First-principles data

Compound, Symmetry, System, Method, Remark, Result
Fe10CoPd, C2/m, -, DFT-r2SCAN, -, density 8.302 g cm⁻³; average nearest-neighbor distance ⟨dNN⟩ 2.465 angstrom; unit cell dimension a 8.243 angstrom; lattice parameter b 5.750 angstrom; c-axis length 6.449 angstrom; β angle of the conventional unit cell 108.7 degrees
monoclinic Ni3AlAg2Cu9, No. 8, -, DFT-r2SCAN, -, mean density of states in a window of roughly ±0.4 eV centred on EF 0.465 states/eV per atom; spin polarization around the Fermi energy -19.59 %; maximum local spin moment 0.336 Bohr magnetons; mixing enthalpy with respect to R3m NiAgCu3 and R3m NiAlCu3 -19.47 meV per atom
MoSi2-type Au2Al, -, "substitutional Co impurity at the Al site (CoAl), substituted fraction x = 1/9", DFT-PBEsol, -, mean density of states in a window of roughly ±0.4 eV centred on EF 0.328 states/eV per atom; spin polarization around the Fermi energy -21.15 %; M_tot per cell 1.959 Bohr magnetons; maximum local spin moment 1.737 Bohr magnetons
tetragonal Hf3NbAg4Ge8, No. 107, -, DFT-HSE06, doubtful: it includes the strain energy of another functional's geometry, mixing enthalpy with respect to P4/nmm HfAgGe2 and P4/nmm NbAgGe2 -2.565 meV per atom